Computed values

Task: estimate the r2SCAN result for tetragonal Sc<sub>2</sub>CrInC (space group P4/mmm).
Answer: relative change in magnetic moment per unit volumetric strain, (dM/M)/(dV/V) 0.86 and bulk modulus (K) 107 GPa

Q: What does r2SCAN give for hexagonal MgCo<sub>6</sub>AsP<sub>3</sub> (space group P-6m2)?
A: The relative change in magnetic moment per unit volumetric strain, (dM/M)/(dV/V) is 4.42 and the bulk modulus (K) is 195 GPa.